| Compound | Symmetry | Case | Functional | Remark | Result |
|---|---|---|---|---|---|
| O adatom on Mo(110) already carrying 2.7 CH2CHCH2 species/nm² | - | A = 1.12 nm² | optB88-vdW//rev-vdW-DF2 | the same calculation in rev-vdW-DF2 missed its lab check on clean surfaces | formation energy (against H2O(g) and H2(g)) -1.95 eV; change in adsorption energy from the clean surface (positive if weaker) -0.03 eV |
| β-silicon nitride | P6_3/m, hexagonal | Y substituting for Si (Y_Si), total spin moment of 1 μB in the 0 charge state and 0 μB in the -1 charge state | HSE06 + one-dimensional multiphonon theory | from an extrapolated curve; near or past the s-wave limit, so it only shows fast capture; such values missed their lab check badly, and real capture can be far faster | direct multiphonon capture cross-section at 300 K (hole capture at charge -1) 9.3e-14 cm²; direct multiphonon capture cross-section at 150 K (hole capture at charge -1) 1.9e-13 cm²; direct multiphonon capture cross-section at 450 K (hole capture at charge -1) 5.8e-14 cm²; direct multiphonon capture coefficient at 300 K (hole capture at charge -1) 1.1e-06 cm³/s; activation energy of the capture cross-section near 300 K (hole capture at charge -1) -0.03 eV |